{"compound": "hexagonal TiS₂", "space_group": "P6₃mc, no. 186", "method": "DFT-PBE", "density of states within about 0.2 eV of the Fermi level [states/eV per atom]": 0.123}
{"compound": "rhombohedral AuPd", "space_group": "R3̄m, no. 166", "system": "(0001)-plane biaxial strain: -1%", "method": "DFT-PBE", "density of states within about 0.2 eV of the Fermi level [states/eV per atom]": 0.625, "mean Fermi velocity [10⁵ m/s]": 5.303}
{"compound": "orthorhombic NiPtGeSi", "space_group": "Pmn2₁, no. 31", "system": "(100)-plane biaxial strain: +2.4%", "method": "DFT-PBE", "remark": "doubtful: the k-mesh, or the interpolation on it, may be too coarse", "density of states within about 0.2 eV of the Fermi level [states/eV per atom]": 0.324}
{"compound": "C11b NbSi₂", "space_group": "I4/mmm, no. 139", "method": "DFT-PBEsol", "density of states within about 0.2 eV of the Fermi level [states/eV per atom]": 0.315}